Calculated properties

Br2Cs3CuF3 (space group P2/m) / r2SCAN meta-GGA / volume: 27.2 Å3/atom
CuLaSb2 (space group P4/nmm) / r2SCAN meta-GGA / volume: 25.1 Å3/atom